Simulation summary

Au3BN20O56 (10-2) (space group #2); r²SCAN+rVV10 (remark: perhaps lowered by a distortion); surface energy per unit area: 0.17 J/m2